{"compound": "ZnO(10-10) (wurtzite, clean surface)", "system": "N atom (in H3N2; bonded to H and N, and to Zn of the surface) of the adsorbed product of the step N2H4 → NHNH2* + H* (N2H4 dissociates at a bond to H), surface coverage 0.75 nm⁻²", "method": "HSE06 ΔSCF on r²SCAN+rVV10 geometries", "remark": "the product may have lower forms", "E_B(N 1s) (adsorbate-free surface E_vac = 0, calibrated to one experimental line) [eV]": 403.40}
{"compound": "bare β-Si3N4(0001)", "system": "N atom (bonded to 2 C and Ta; one of 3 alike) of intact adsorbed Ta(NMe2)5, coverage 0.67 per nm²", "method": "PBEsol ΔSCF on r²SCAN+rVV10 geometries", "remark": "its lab check passed, but had no case like this; the surface is metastable, as it has a lower form; at best metastable, as a reacted form is lower", "E_B(N 1s) (adsorbate-free surface E_vac = 0, calibrated to one experimental line) [eV]": 404.28, "N 1s chemical shift referenced to the substrate's own N 1s line [eV]": 1.46}
{"compound": "amorphous SiO2 on amorphous InGaZnO4 (model 2)", "system": "added N atom (bonded to 1 Ga at 1.90 Å, 1 Zn at 1.92 Å and 2 In at 2.07 to 2.36 Å; 1.6 Å into the amorphous InGaZnO4 from the interface) at an O vacancy with 2 N in place of 2 O beside it (charge 0; 2.6 Å into the amorphous InGaZnO4 from the interface) in a stack", "method": "r²SCAN ΔSCF on HSE06 geometries", "remark": "atoms' shifts narrowly missed their lab check; one small model of the interface; includes a wider rearrangement of the stack; atoms move off their sites", "N 1s core-electron binding energy (CEBE) relative to E_v of amorphous InGaZnO4, after one-point calibration to experiment [eV]": 394.68}
{"compound": "amorphous InGaZnO4 with 6.9 OH groups/nm²", "system": "N atom (in C2H7GaNO; bonded to 2 C and Ga, and to Ga of the surface) of the adsorbed product of the step O-Ga(NMe2)2* + H2O → O-Ga(NMe2)(OH)* + HNMe2 (earlier: Ga(NMe2)3 monomer binds at O-H and loses NMe2 as HNMe2), surface coverage 0.86 nm⁻²", "method": "PBEsol ΔSCF on r²SCAN+rVV10 geometries", "remark": "its lab check passed, but had no case like this; one small patch, and a learned potential made the glass; the surface is metastable, as it has a lower form; the product may have lower forms", "E_B(N 1s) (adsorbate-free surface E_vac = 0, calibrated to one experimental line) [eV]": 404.14}
{"compound": "amorphous Al2O3 with 7.2 OH groups/nm²", "system": "N atom (bonded to 2 C and Ta, and to Al of the surface) of intact adsorbed Ta(NMe2)5, surface coverage 0.45 nm⁻²", "method": "r²SCAN ΔSCF on r²SCAN+rVV10 geometries", "remark": "its lab check passed, but had no case like this; one small patch, and a learned potential made the glass; the surface is metastable, as it has a lower form; partly dissociated, with a bond stretched by over 18%; at best metastable, as a reacted form is lower; a bond of the surface opens", "E_B(N 1s) (adsorbate-free surface E_vac = 0, calibrated to one experimental line) [eV]": 403.13}
{"compound": "bare In0.5Ga0.5As(110) surface", "system": "N atom (bonded to 2 C and Si, and to In of the surface) of intact adsorbed SiMe3(NMe2), surface coverage 0.69 nm⁻²", "method": "r²SCAN ΔSCF on r²SCAN+rVV10 geometries", "remark": "its lab check passed, but had no case like this; the alloy is an ordered stand-in", "E_B(N 1s) (adsorbate-free surface E_vac = 0, calibrated to one experimental line) [eV]": 404.11}
{"compound": "TiN(111) with a full NH adlayer extending the nitrogen sublattice", "system": "surface N atom (bonded to 2 H and 3 Ti; donating an H bond to Cl, donating an H bond to N; 0.2 Å above the adsorbate-free surface's top heavy atom) beside intact adsorbed AlMe2Cl, surface coverage 1.08 nm⁻²", "method": "r²SCAN ΔSCF on r²SCAN+rVV10 geometries", "remark": "its lab check passed, but had no case like this; an idealized termination; a bond of the surface opens", "binding energy of the N 1s photoemission line (zero at the Fermi level, calibrated using one measured line) [eV]": 398.04, "N 1s chemical shift referenced to the substrate's own N 1s line [eV]": 0.82, "N 1s core-level shift excluding final-state screening, relative to the same line of the substrate [eV]": -0.34, "core-hole screening contribution to the N 1s BE shift relative to the substrate signal [eV]": 1.16}
{"compound": "O(2×1)/Mo(110) with threefold-hollow adsorption at θ_O = 0.5", "system": "N atom (in C9H24HfN3; bonded to 2 C and Hf, and to Mo of the surface) of reacted Hf(NEtMe)4 (split into C9H24HfN3 (on Mo and O) and C3H8N (on Mo)), surface coverage 0.55 nm⁻²", "method": "PBEsol ΔSCF on r²SCAN+rVV10 geometries", "remark": "its lab check passed, but had no case like this; other products may be lower", "binding energy of the N 1s photoemission line (zero at the Fermi level, calibrated using one measured line) [eV]": 398.26}
{"compound": "hydroxylated monoclinic HfO2(-111), with 2.3 terminal OH, 2.3 bridging OH and 2.3 H2O per nm²", "system": "N atom (in C8H24N4Ta; bonded to 2 C and Ta, and to Hf of the surface) of the adsorbed product of the step O-H* + Ta(NMe2)5 → O-Ta(NMe2)4* + HNMe2, coverage 0.76 per nm²", "method": "r²SCAN ΔSCF on r²SCAN+rVV10 geometries", "remark": "its lab check passed, but had no case like this; the product may have lower forms", "E_B(N 1s) (adsorbate-free surface E_vac = 0, calibrated to one experimental line) [eV]": 402.42}
{"compound": "O-enriched TiN(001)/monoclinic ZrO2(010)/TiN(001) heterostructure (O excess of 5.5 nm⁻²)", "system": "N atom (bonded to 5 Ti at 1.97 to 2.37 Å; 3.1 Å from the defect's centre; in the electrode's outer plane) at O on N's site (in the electrode's outer plane) in a stack", "method": "PBEsol ΔSCF on r²SCAN geometries", "remark": "atoms' shifts narrowly missed their lab check; one small model of the interface", "N 1s CEBE (zero at E_F, scale calibrated to one measured line) [eV]": 396.57, "N 1s BE shift vs. the mean BE inside the defect-free electrode [eV]": -0.83, "initial-state component of the N 1s binding-energy shift, referenced to the average peak position inside the electrode in the defect-free structure [eV]": -0.73, "core-hole relaxation part of the N 1s chemical shift with respect to the average line inside the electrode in the pristine structure [eV]": -0.10}
{"compound": "bare α-quartz SiO2(0001), closed by siloxane bridges", "system": "N atom (in C2H6N; bonded to 2 C, and to Si of the surface) of the adsorbed product of the step SiMe3(NMe2) → SiMe3* + NMe2*, surface coverage 0.70 nm⁻²", "method": "HSE06 ΔSCF on r²SCAN+rVV10 geometries", "remark": "its lab check passed, but had no case like this; the product may have lower forms", "E_B(N 1s) (adsorbate-free surface E_vac = 0, calibrated to one experimental line) [eV]": 404.18}
{"compound": "hydroxylated monoclinic ZrO2(-111), with 4.5 bridging OH per nm²", "system": "N atom (in C4H12N2Zr; bonded to 2 C and Zr; accepting an H bond from O) of the adsorbed product of the step O-H* + O-Zr(NMe2)3* → (O)2Zr(NMe2)2* + HNMe2 (earlier: Zr(NMe2)4 binds at O-H and loses NMe2 as HNMe2), coverage 0.75 per nm²", "method": "PBEsol ΔSCF on r²SCAN+rVV10 geometries", "remark": "its lab check passed, but had no case like this; the product may have lower forms", "E_B(N 1s) (adsorbate-free surface E_vac = 0, calibrated to one experimental line) [eV]": 402.52}
{"compound": "adsorbate-free hexagonal La2O3(0001)", "system": "N atom (bonded to 2 C and Si, and to La of the surface; one of 2 alike) of intact adsorbed SiMe2(NMe2)2, surface coverage 0.83 nm⁻²", "method": "PBEsol ΔSCF on r²SCAN+rVV10 geometries", "remark": "its lab check passed, but had no case like this; a little less sure, as it converged slowly", "E_B(N 1s) (adsorbate-free surface E_vac = 0, calibrated to one experimental line) [eV]": 402.21}
{"compound": "bare Ni(111)", "system": "N atom (in H3N2; bonded to H and N, and to 2 Ni of the surface) of the adsorbed product of the step N2H4 → NHNH2* + H* (N2H4 dissociates at a bond to H), coverage 1.20 per nm²", "method": "PBEsol ΔSCF on r²SCAN+rVV10 geometries", "remark": "the product may have lower forms", "binding energy of the N 1s photoemission line (zero at the Fermi level, calibrated using one measured line) [eV]": 399.08}
{"compound": "bare MgO(100)", "system": "N atom (bonded to C and W, and to Mg of the surface) of intact adsorbed W(NtBu)2(NMe2)2, coverage 0.57 per nm²", "method": "HSE06 ΔSCF on r²SCAN+rVV10 geometries", "remark": "its lab check passed, but had no case like this", "E_B(N 1s) (adsorbate-free surface E_vac = 0, calibrated to one experimental line) [eV]": 402.02}
{"compound": "bare Cu(100)", "system": "N atom (bonded to 3 H, and to Cu of the surface) of intact adsorbed NH3, coverage 0.99 per nm²", "method": "PBEsol ΔSCF on r²SCAN+rVV10 geometries", "binding energy of the N 1s photoemission line (zero at the Fermi level, calibrated using one measured line) [eV]": 400.11}